Compound, Symmetry, Method, Result
B3 C6 N2 P1, #1, DFT (PBEsol), hole mass (harmonic mean over directions) 0.373 m_e; shear modulus (Hill average) 347.1 GPa; Young's modulus (Hill average) 774.0 GPa; highest zone-centre vibration of the computed cell 1161 cm⁻¹; energy of mixing from BC2N and BC2P in the Pmm2 structure 110.9 meV/atom
Ba1 O12 Pb3 S4, #6, DFT (PBEsol), hole mass (harmonic mean over directions) 5.464 m_e; energy of mixing from PbSO3 and BaSO3 in the Pnma structure 2.686 meV/atom